[LDA (VWN)] ScInO3 [R-3, no. 148], at the lattice parameters of InGaO3: calculated smallest direct gap = 3.927 eV
[AM05] Si6GeC5 [P31m, no. 157], (0001) biaxial strain, ε = -1%: calculated smallest direct gap = 1.310 eV